At the HSE06 hybrid DFT level, ZrRuFeGe [F-43m] shows a computed VBM–CBM gap of 1.40 eV.

According to B1WC, KAgRbIrH6 [F-43m] has a computed VBM–CBM gap of 3.94 eV.

At the HSE06 hybrid DFT level, TiAgCu2 [I4/mmm] (on the lattice of TiRhCu2) shows a computed VBM–CBM gap of 0.00 eV.

At the HSE06 hybrid DFT level, CsKPdH2 [I4mm] shows a computed VBM–CBM gap of 1.76 eV.

At the r2SCAN+D3(BJ)-ATM level, Sr2ScWS3O3 [Cm] (remark: doubtful: a missing or small moment may come from starting with too little spin, or none) shows a computed VBM–CBM gap of 0.00 eV.

At the TPSS level, ZrIr2Pt [Cmmm] shows a computed VBM–CBM gap of 0.00 eV.

At the DFT (PBEsol) level, cubic RbTcF6 [Fm-3m] (biaxial ε∥ = +2%, (110) plane) shows a computed VBM–CBM gap of 0.00 eV.

According to MS2, tetragonal NaInSi [P4/nmm] has a computed VBM–CBM gap of 0.00 eV.